When rock-salt LaS [Fm-3m] is calculated with PBEsol, the electronic DOS in a window of about ±0.2 eV centered on the Fermi energy is 0.542 states/eV per atom, the ⟨vF⟩ is 7.302 10⁵ m/s, the Voigt–Reuss–Hill shear modulus is 43.44 GPa, the Young's modulus (Voigt–Reuss–Hill average) is 112.3 GPa, the elastic stiffness constant C11 is 222.9 GPa and the elastic stiffness constant C12 is 24.19 GPa.
We ran revPBE on NbTa2 [No. 164] (in the unit cell of NbW2) and found that its electronic DOS in a window of about ±0.2 eV centered on the Fermi energy is 1.223 states/eV per atom.
We ran PBEsol+SOC on tin arsenide [No. 225] (in the unit cell of SnP) and found that its electronic DOS in a window of about ±0.2 eV centered on the Fermi energy is 0.296 states/eV per atom and its ⟨vF⟩ is 15.56 10⁵ m/s.
When NbReS4 [No. 187] is calculated with PBE, the electronic DOS in a window of about ±0.2 eV centered on the Fermi energy is 0.707 states/eV per atom, the spin polarisation in the vicinity of the Fermi level is 10.83 % and the largest on-site spin moment is 0.193 μ_B.